Calculated properties

ClO2PbSc (#107) / MVS / calculated Eg (direct): 3.675 eV
Al2La2O2SSe3 (#26) / r2SCAN / average volume per atom: 19.6 A^3/atom
hexagonal Mn3Ge (P63/mmc), +0.8% biaxial strain in the (0001) plane / PBEsol / wavenumber of the lowest-lying optical phonon at the Brillouin zone centre (negative if imaginary): 126.9 cm^-1
AsLaRu2Si (#107), at p = 4 GPa / HSE06 / calculated electronic band gap: 0.00 eV